First-principles data

With r²SCAN, we obtain for hexagonal Ba8AgZn7(CO3)8F16 (space group P-6, hexagonal) a computed energy gap of 0.87 eV.